Simulation summary

Formula  Symmetry  Case  Method  Remark  ΔE_f [eV]
In₅Ga₃P₄As₄  Cm, monoclinic  neutral Ga_In (site 2 of 5), 32-atom cell, from the pure elements  r2SCAN+D3(BJ)  -  -0.14
InAl5N5P  Cm  neutral N vacancy (site 3 of 5), 36-atom cell, from the pure elements  PBEsol  -  4.26
Sc₂IrCu  P4/mmm, tetragonal  neutral V_Sc, 32-atom cell, from the pure elements  HSE06  doubtful: it includes the strain energy of another functional's geometry  3.40
zinc orthotitanate  Fd3̄m, cubic  neutral Ti_Zn, 28-atom cell, from the pure elements  LDA  doubtful: it includes the strain energy of another functional's geometry  -1.69
Ca2AuO2Br  R-3m  neutral H interstitial, 24-atom cell, from the pure elements  SCAN+rVV10  doubtful: it includes the strain energy of another functional's geometry  1.07
Sc₂HfB₆  P6/mmm, hexagonal  neutral Hf_Sc, 27-atom cell, from the pure elements  r2SCAN+SOC  doubtful: it includes the strain energy of another functional's geometry  -0.52
K₅AuBi₂  R3̄m, rhombohedral  neutral Au_Bi, 32-atom cell, from the pure elements  r²SCAN  -  1.98
CaInGe  P6₃/mmc, hexagonal  neutral Ca_In, 36-atom cell, from the pure elements  r2SCAN+SOC  doubtful: it includes the strain energy of another functional's geometry  0.31
Li₂SrAsH  Cmcm, orthorhombic  neutral V_Sr, 40-atom cell, from the pure elements  PBEsol+D3(BJ)  doubtful: it includes the strain energy of another functional's geometry  4.09
Sn₄S₆SeTe  Cm, monoclinic  neutral Se_S (site 1 of 4), 24-atom cell, from the pure elements  PET-OMAD-S+D3(BJ) (machine-learned potential)  -  0.32
Sr₂CdTeO₆  C2/m, monoclinic  neutral V_O (4-fold site), 30-atom cell, from the pure elements  r²SCAN  -  3.26
MgY₂Al  P4/mmm, tetragonal  neutral V_Al, 32-atom cell, from the pure elements  r²SCAN  -  2.39